{"formula": "BaRh₂Zn intermetallic", "sg": "R3̄m, rhombohedral", "xc": "DFT-LDA", "electronic DOS in a window of about ±0.4 eV centered on the Fermi energy [states/eV per atom]": 0.779}
{"formula": "LuCu2Si2", "sg": "I4/mmm", "xc": "r²SCAN", "electronic DOS in a window of about ±0.4 eV centered on the Fermi energy [states/eV per atom]": 0.203}